SiCH3 adsorbed on the NiSi (010) facet terminated by nickel and silicon (b axis shortest, c axis longest) / rev-vdW-DF2 / net Bader charge of the adsorbate: 0.29 e / change in work function due to adsorption of one adsorbate per 1.16 nm²: -0.39 eV / highest harmonic vibrational frequency of the adsorbate: 3028 cm^-1
clean β-Si3N4 (0001) surface after reconstruction, one impact of a neutral 50 eV Ar atom, polar angle 55° from the surface normal, flight line 0.82 Å from N 0.5 Å down from the top and 1.53 Å from Si 1.9 Å down from the top, slab temperature 0 K, depth = distance below the highest host atom, negative if above / r2SCAN molecular dynamics (remark: one trajectory, not a mean) / kinetic energy (KE) of the substrate atoms at a simulation time of 115.5 fs: 13.61 eV / kinetic energy (KE) of the substrate atoms at a simulation time of 156.8 fs: 10.53 eV / kinetic energy (KE) of the substrate atoms at a simulation time of 532 fs: 5.54 eV
an adlayer of dmap on Al/Cu-terminated η2-CuAl(001) (axes b < c < a), 1.23 nm² cell, dmap: 1-dimethylamino-2-propoxide / rev-vdW-DF2 / work function at a coverage of 0.8 per nm²: 3.37 eV / Δq_Bader per adsorbate (mean, negative for electron gain) at 0.8 nm⁻²: -0.98 e / work function at a coverage of 1.6 per nm²: 2.95 eV / Δq_Bader per adsorbate (mean, negative for electron gain) at 1.6 nm⁻²: -0.98 e / work function at a coverage of 2.4 per nm²: 2.57 eV / Δq_Bader per adsorbate (mean, negative for electron gain) at 2.4 nm⁻²: -0.96 e
wurtzite GaN, Mn substitutional on Ga paired with a P substitutional on N, global-minimum configuration found for each charge state / DD-r2SCAN (remark: not checked against measurements) / V_rel (q = +2, EF = VBM): 12.7 Å3 / V_rel (q = +2, EF = CBM): 24.7 Å3 / strain derivative of the defect formation energy, dE_f/dε, for biaxial tension in the (001) plane, q = +2, EF at the VBM: -329 meV/% / strain derivative of the defect formation energy under uniaxial tension along [100], charge state +2, Fermi level at the VBM: -111 meV/%
bimolecular gas-phase insertion step SiHCl + MoCl5 → Mo(SiHCl2)Cl4 / CCSD(T)//ωB97X-D3(BJ) (remark: the same calculation in ωB97M-V missed its lab check on transition metals' reaction enthalpies; an atom bridges the metal and another atom in the product) / molar reaction enthalpy ΔrH at T = 298 K: -249.0 kJ/mol
amorphous form of Ga2O3, O atom (of a hydroxyl; neighbours Ga at 1.88 Å (which has 4 O), Ga at 1.94 Å (5 O); H at 0.976 Å; 0.98 Å from the defect) at interstitial H (charge +1; as a hydroxyl; nearest metals Ga at 2.4 Å, Ga at 2.5 Å, Ga at 3.0 Å, Ga at 3.1 Å and Ga at 3.2 Å), broadened by 1 eV, energy scale aligned to the experimental peak of ZnO / LAK with a full core hole on r2SCAN geometries (remark: not checked against measurements; a learned potential made the glass) / O K-edge absorption cross section at the 1st of 2 peaks: 1.61 Mb / cross section at the 2nd of 2 maxima in the O K-edge NEXAFS: 0.73 Mb
gaseous Co(C2Me2)(CO)2(NO), name: (2-butyne)dicarbonyl(nitrosyl)cobalt / B2GP-PLYP-D3(BJ)//ωB97X-D3(BJ) (remark: not checked against measurements; an electronic state is unsure) / vertical ionization energy: 8.13 eV
zinc-blende GaP, Ga on the P site, charge -1, spin 1/2, about Cs symmetry, nucleus: P with 4 Ga at 2.35 to 2.37 Å, 3.97 Å from the atom with the most spin / PBEsol on HSE06 geometries (remark: the isotropic part lacks core polarization; in a test radical the isotropic part was over 25% off the all-electron value) / isotropic ³¹P hyperfine coupling constant: 30.6 MHz / ³¹P anisotropic hyperfine coupling constant b (A∥ = a + 2b): 10.9 MHz
interstitial Mo in amorphous Na2Si2O5, net charge +2, mean of per-cell minimum-energy sites / r2SCAN (remark: a learned potential made the glass) / Bader partial charge of molybdenum: 1.40 e / net spin magnetization: 4 μB
pristine molybdenum (110) substrate, C atom (bonded to O and 3 C; C-O 1.42 Å, C-C 1.53 Å) of intact adsorbed Hf(OtBu)4, surface coverage 0.65 nm⁻² / RPBE ΔSCF on r2SCAN+rVV10 geometries (remark: its lab check passed, but had no case like this; the hole is probably overscreened in this small cell; a charge-transfer final state, so the main line may lie higher) / EB(C 1s) (EF = 0, calibrated to one experimental line): 286.88 eV
α-quartz GeO2 [P3_121], Al substitutional on Ge paired with the H interstitial, global-minimum configuration found for each charge state / HSEsol (remark: the supercell may bias an open shell's anisotropy; not checked against measurements) / minimum principal component of the elastic dipole tensor, charge state +1, Fermi level at the valence band maximum (positive for expansion): -2.3 eV / elastic dipole tensor, middle principal component, q = +1, EF at VBM, positive if the defect expands the lattice: 0.3 eV / largest principal value of the elastic dipole tensor in charge state +1 with the Fermi level at the VBM (positive for lattice expansion): 3.1 eV
Ni3Si [Pm-3m], Bi substitutional on Ni / optB86b-vdW on r2SCAN geometries (remark: not checked against measurements) / Bi impurity formation energy, referenced to bulk Bi and bulk Ni: 3.92 eV
reaction SiH3CH3* → CH3* + SiH3* on Si-terminated CoSi2(111) precovered with 3.4 acac per nm², 1.49 nm² cell, acac: acetylacetonate / harmonic transition-state theory on optB88-vdW//rev-vdW-DF2 (remark: the same calculation in rev-vdW-DF2 missed its lab check on clean surfaces' barriers; the surface itself rearranges; the layer has a lower arrangement that the search missed; the layer rearranges into a higher form than its reference, and a lower one may exist; the barrier may be too low, as DFT didn't follow the whole path; the reactant is unbound in this method, so this means little) / log10(kf/s⁻¹) at 200 °C: -5.6 / log10(kf/s⁻¹) at 300 °C: -2.5 / log10(kf/s⁻¹) at 400 °C: -0.4
the reaction HCOOH* → HCO* + OH* on Ir(111) precovered with 2.9 CH2CHCH2 per nm², 1.03 nm² cell / r2SCAN+rVV10//rev-vdW-DF2 (remark: the same calculation in rev-vdW-DF2 missed its lab check on clean surfaces' barriers; any barrier to entering the layer is left out) / apparent activation barrier, referenced to the gas-phase reactant: -0.65 eV
polar orthorhombic (Pca21) ZrO2 with Ti on 12.5% of the cation sites, (111) film at 0% biaxial strain, one quasi-random Zr28Ti4O64 cell, uniform polarization reversal with oxygen crossing the cation planes, through Pbcm / HSE06 on r2SCAN+rVV10 geometries (remark: not checked against measurements) / ferroelectric switching barrier: 137.7 meV per formula unit
rutile TiO2 [P42/mnm], Mo on Ti's site, charge +1, spin 1/2, about Cs symmetry, nucleus: Ti with 6 O at 1.91 to 2.02 Å, 2.99 Å from the atom with the most spin, mean of 2 alike / DD-PBE0 on HSE06 geometries (remark: not checked against measurements; its structure isn't quite that of the measured centre) / nuclear quadrupole coupling constant CQ of ⁴⁷Ti: -17.8 MHz